Compound & Case & Theory & Remark & Most stable charge state for EF at the valence band maximum of monoclinic HfO2 [e] & Stable charge state at EF = E_CBM of monoclinic HfO2 [e] \\
\hline
vacant O site near the interface of (001)-oriented monoclinic HfO2 on amorphous SiO2 & d = 0.7 Å from interface 1 into m-HfO2 & HISS & one site in one model; shallow levels aren't counted & 2 & 0.00 \\